Computed values

## Ag2SiP2 in I-42d, electrons
HSE06 with spin–orbit coupling results
highest power factor over relaxation time (300 K): 3.4 ×10¹⁰ W/(m K² s)
highest power factor over relaxation time (600 K): 8.0 ×10¹⁰ W/(m K² s)
highest power factor over relaxation time (900 K): 13 ×10¹⁰ W/(m K² s)

## AgInTeS in Cc, holes
HSE06 with spin–orbit coupling results
highest power factor over relaxation time (with a coefficient of at least 100 microvolt per K, 300 K): 5.0 ×10¹⁰ W/(m K² s)